{"compound": "gaseous SeF6", "system": "name: selenium hexafluoride", "method": "binary-encounter-Bethe (BEB) theory on Hartree-Fock orbitals with an ωB97M-V threshold", "remark": "not checked against measurements; its ionization threshold is unsure", "total electron impact ionisation cross-section at 20 eV [Å²]": 0.369, "total electron impact ionisation cross-section at 30 eV [Å²]": 2.60, "total electron impact ionisation cross-section at 50 eV [Å²]": 5.64, "total electron impact ionisation cross-section at 70 eV [Å²]": 7.13, "total electron impact ionisation cross-section at 100 eV [Å²]": 7.99, "total electron impact ionisation cross-section at 200 eV [Å²]": 7.71}